Simulation summary

[r2SCAN] fluorite-type CaF₂, Nᵢ diffusion, -1 charge state, unpaired electrons: 2 (remark: this method missed its lab check): migration energy for three-dimensional diffusion = 0.60 eV
[HSE06] 4H-SiC (P6₃mc), defect pair of C-site B and a H interstitial (B_C–Hᵢ): (2-/0) charge transition level above the VBM = 2.87 eV, (2-/0) charge transition level below the CBM = 0.27 eV
[r2SCAN] ZnBeS2 (Pna21), (100) surface, ending in ZnBeS2 over ZnBeS2: onset of empty surface states below the bulk CB edge = 0.25 eV, direction-averaged surface stress (tensile positive) = 0.2 N/m
[r2SCAN] (0001) YNi₄B surface (P6/mmm), 3 Ni termination above YB₂: work function = 4.87 eV
[DD-RSH-CAM] BaCl₂·H₂O (Pnma), vacant H site (Va_H), 4c position, (x, y, z) = (0.08, 0.25, 0.66): (0/1+) charge transition level above the VBM = 2.59 eV, (0/1+) charge transition level below the CBM = 6.04 eV, (1-/0) charge transition level above the VBM = 3.40 eV, (1-/0) charge transition level below the CBM = 5.23 eV
[r²SCAN with HSE06 band edges] ZnInGaO4 (R3m), Co on In's site: number of unpaired electrons in the +1 charge state = 1, number of unpaired electrons in the 0 charge state = 0.00, number of unpaired electrons in the -1 charge state = 3
[r²SCAN with HSE06 band edges] celestine (SrSO₄), Cu interstitial (Cuᵢ), under the most favorable growth conditions for the defect (remark: further charges may be stable): energy of defect formation with the Fermi level at the gap centre = 3.04 eV
[r²SCAN with HSE06 band edges] Ca₂Zr₃O₈ (C2/m), vacant Zr site (Va_Zr), under growth conditions most conducive to the defect, on the 2a site at (0, 0, 0): defect formation energy at the valence band maximum (q = +4) = 2.09 eV, defect formation energy at the valence band maximum (q = +3) = 3.05 eV, defect formation energy at the valence band maximum (q = +1) = 5.21 eV, defect formation energy at the valence band maximum (q = -1) = 7.84 eV, defect formation energy at the valence band maximum (q = -3) = 11.96 eV, defect formation energy at the valence band maximum (q = -4) = 14.34 eV
[HSE06] HfZrO₄ (Pc), defect pair of Zr-site Al and Zr-site Y (Al_Zr–Y_Zr), chemically ordered alloy (remark: the host may rearrange around Al_Zr–Y_Zr(+1)): (0/1+) charge transition level above the VBM = 0.51 eV, (0/1+) charge transition level below the CBM = 5.07 eV
[r²SCAN with HSE06 band edges] Ca(OH)Cl (P6₃mc), Ca-site Mn (Mn_Ca): number of unpaired electrons in the +2 charge state = 3, number of unpaired electrons in the +1 charge state = 4, number of unpaired electrons in the 0 charge state = 5, number of unpaired electrons in the -3 charge state = 4
[HSE06] hafnon (HfSiO₄), defect pair of O-site F and Hf-site La (F_O–La_Hf): total magnetic moment in charge state +1 = 1 Bohr magnetons, total magnetic moment in charge state 0 = 0 Bohr magnetons
[r2SCAN] Hf₃Co₈Cu (R3m): calculated band-gap energy = 0.00 eV